Computed values

* AgScS2 (space group P-3m1), interstitial Ag, in the growth that favours it most: r2SCAN with HSE06 band edges ΔE_f(q = +1) with the Fermi energy at the VBM -0.22 eV, ΔE_f(q = 0) with the Fermi energy at the VBM 1.71 eV
* (100)-oriented AlSr3HO4 surface (space group #140), Sr termination above 2 O, from the bulk band edges: r2SCAN meta-GGA CBM depth below vacuum -1.04 eV
* antifluorite Rb2O (space group Fm-3m), (111) surface, ending in Rb over O, from the bulk band edges: HSE06 hybrid DFT (remark: The ionisation energy lies outside the usual range, so it may be wrong) CBM depth below vacuum -0.61 eV
* La2NiO4 (space group P42/ncm), (001) surface, ending in 2 O over 2 La, from the bulk band edges: r2SCAN+U valence band maximum below the vacuum level 3.55 eV
* dibarium trisilicate (space group #14), potassium substituting for barium, reduced coordinates (0.08, 0.23, 0.11), position 4e: r2SCAN with HSE06 band edges (remark: further charges may be stable) PL FWHM (300 K, electron capture, initial charge 0) 0.76 eV
* Y6RuI10 (space group P-1), (010) surface, ending in I over I and YI: r2SCAN+rVV10 γ_surf 0.17 J/m²
* Y4TeS2 (space group #166): r2SCAN+rVV10 net magnetisation M of the isolated layer 1.87 μB per formula unit, layer height h from lowest to highest nucleus 10.17 Å, monolayer strain on release from the crystal -1.1 %, stacking period per layer in the parent crystal 13.07 Å, d_min (interlayer, atom to atom) 3.71 Å
* Bi2Mg2Sr (space group #164), lithium substituting for magnesium: HSE06 hybrid DFT (0/−) defect level above the top of the valence band 0.02 eV, (0/−) defect level below the bottom of the conduction band 1.10 eV
* dysprosium oxide (space group #206), molybdenum interstitial defect, at the defect's most favorable μ limit: r2SCAN with HSE06 band edges (remark: further charges may be stable) formation energy with the Fermi level at midgap 3.38 eV
* YTi0.75Fe0.25O3 (space group Pnma), random alloy: r2SCAN+U volume 11.6 A^3/atom
* Hf7Ca2O16 (space group #148), lithium substituting for calcium: r2SCAN with HSE06 band edges (remark: further charges may be stable) (2+/+) defect level above the top of the valence band 0.84 eV, (2+/+) defect level below the bottom of the conduction band 5.14 eV, (+/−) defect level above the top of the valence band 1.07 eV, (+/−) defect level below the bottom of the conduction band 4.90 eV
* periclase (magnesium oxide), boron substituting for magnesium neighboring lithium substituting for magnesium: HSE06 hybrid DFT binding energy for B_Mg• + Li_Mg× ⇌ (B_Mg–Li_Mg)• (energy released on pairing) 0.89 eV, binding energy for B_Mg• + Li_Mg′ ⇌ (B_Mg–Li_Mg)× (energy released on pairing) 1.01 eV, binding energy for B_Mg× + Li_Mg′ ⇌ (B_Mg–Li_Mg)′ (energy released on pairing) 0.33 eV
* ZrO2 (space group P21/c), Ti migration by the interstitial mechanism, monoclinic, charge +2: HSE06 hybrid DFT (remark: If the spin changes on the way, to 2 unpaired electrons, the barrier in HSE06 could be as low as 2.35 eV) energy barrier for migration along [1 0 1] 2.53 eV
* Ru3Ti2As2 (space group #160), titanium vacancy, Wyckoff 3a (0, 0, 0.49), at the chemical potential limit that most favors the defect: r2SCAN with HSE06 band edges ΔE_f(q = -4) with the Fermi energy at the VBM 2.61 eV
* (111)-oriented CsCl-type ZnTb surface, half a plane of Zn termination above Tb: r2SCAN meta-GGA γ_surf 1.25 J/m²
* (10-11)-oriented H-phase Ti2CS surface, Ti termination above C: r2SCAN meta-GGA work function Φ 3.13 eV
* La3Ir0.125Nb0.875O7 (space group #63), disordered solid solution: r2SCAN meta-GGA average magnitude of the local Ir spin moment (atomic spheres) 0.81 μB
* HZO (space group #7), silicon substituting for hafnium neighboring strontium substituting for hafnium, atomically ordered alloy: HSE06 hybrid DFT (remark: the host may rearrange around Si_Hf–Sr_Hf(0); the host may rearrange around Sr_Hf(+2)) binding energy for Fermi level at the host's own trapped hole's level (energy released on pairing) 0.41 eV
* chalcopyrite magnesium germanium arsenide, arsenic vacancy: r2SCAN with HSE06 band edges (+/0) defect level above the top of the valence band 0.36 eV, (+/0) defect level below the bottom of the conduction band 1.15 eV, (0/−) defect level above the top of the valence band 0.56 eV, (0/−) defect level below the bottom of the conduction band 0.95 eV
* triclinic silver dimolybdate, neutral molybdenum vacancy, 2i site at (0.33, 0.32, 0.75), Mo-rich conditions: r2SCAN meta-GGA formation enthalpy 10.27 eV
* Ca4Ir0.25Pd0.75O6 (space group #167), disordered solid solution: r2SCAN meta-GGA mean Ir–O NN distance 2.03 Å, mean Pd–O NN distance 2.02 Å
* Ti1.25Zr3.75Ge3 (space group #193), disordered solid solution: r2SCAN meta-GGA enthalpy of mixing 28.6 meV/atom, regular-solution coefficient of the mixing energy 0.244 eV per shared site, ρ_calc 6.79 g/cm3, volume in excess of the Vegard's law prediction 0.6 %
* Ca3IrIn3Sn2 (space group P-62m), (10-10) surface, ending in Ca over Sn: r2SCAN meta-GGA γ_surf 0.78 J/m²
* quartz (silica) (space group #154), fluorine interstitial defect neighboring a fluorine interstitial defect: PBE0 (remark: F_i can rearrange into a lower defect) binding energy for F_i′ + F_i′ ⇌ (F_i–F_i)′′ (energy released on pairing) -0.39 eV